Computed values

* rutile SnO2 in P42/mnm, In on Sn's site next to Nb on Sn's site, charge +1, spin 1/2, about Cs symmetry, nucleus: Sn with 6 O at 2.05 to 2.08 Å, 4.77 Å from the atom with the most spin, mean of 2 alike: DD-PBE0 on HSE06 geometries (remark: the isotropic part lacks core polarization) isotropic ¹¹⁹Sn hyperfine coupling a 16.8 MHz, axial ¹¹⁹Sn hyperfine coupling b (A∥ = a + 2b) -0.89 MHz